DFT results

* cubic purple plague (AuAl2) in Fm-3m, freestanding 1.17-nm-diameter nanowire oriented along the [100] direction, 36 atoms per repeat, as Al24Au12, 300 K, current along the wire: PBEsol on rescaled r2SCAN geometries (remark: not checked against measurements; partly reconstructed from the ideal cut) ballistic conductance Gb with EF shifted by -0.2 eV 7.88 G₀, ballistic conductance Gb with EF shifted by -0.1 eV 8.98 G₀, ballistic conductance Gb with EF shifted by +0.1 eV 6.79 G₀, ballistic conductance Gb with EF shifted by +0.2 eV 6.83 G₀
* cubic cobalt (Co) in Fm-3m, freestanding 0.99-nm-diameter nanowire oriented along the [110] direction, 18 atoms per repeat, 300 K, current along the wire: RPBE on rescaled PBEsol geometries (remark: not checked against measurements; a lower magnetic state may have been missed) ballistic conductance Gb with EF shifted by -0.2 eV 14.4 G₀, ballistic conductance Gb with EF shifted by -0.1 eV 13.2 G₀, ballistic conductance Gb with EF shifted by +0.1 eV 13.8 G₀, ballistic conductance Gb with EF shifted by +0.2 eV 13.9 G₀
* NbP in I41md, free-standing 1.71 nm diameter [100] nanowire, 48 atoms per repeat, as Nb24P24, 300 K, current along the wire: RPBE on rescaled r2SCAN geometries (remark: not checked against measurements) ballistic conductance Gb with EF shifted by -0.2 eV 6.17 G₀, ballistic conductance Gb with EF shifted by -0.1 eV 5.76 G₀, ballistic conductance Gb with EF shifted by +0.1 eV 7.06 G₀, ballistic conductance Gb with EF shifted by +0.2 eV 8.24 G₀
* cubic ruthenium monosilicide (RuSi) in Pm-3m, freestanding 0.96-nm-diameter nanowire oriented along the [110] direction, 24 atoms per repeat, as Ru12Si12, 300 K, current along the wire: RPBE on rescaled r2SCAN geometries (remark: not checked against measurements) ballistic conductance Gb with EF shifted by -0.2 eV 7.12 G₀, ballistic conductance Gb with EF shifted by -0.1 eV 7.03 G₀, ballistic conductance Gb with EF shifted by +0.1 eV 6.45 G₀, ballistic conductance Gb with EF shifted by +0.2 eV 6.33 G₀